Crystal, Case, Theory, Minimum N-W internuclear distance [angstrom], N solute Bader net charge [e], "GB expansion along the plane normal, referenced to the clean GB [angstrom]"
N at the [1-10]-tilt Σ3 (112) coherent twin boundary in body-centered cubic W, "interstitial, 2.71 solute atoms per nm²", r2SCAN meta-GGA, 2.03, -1.66, 0.10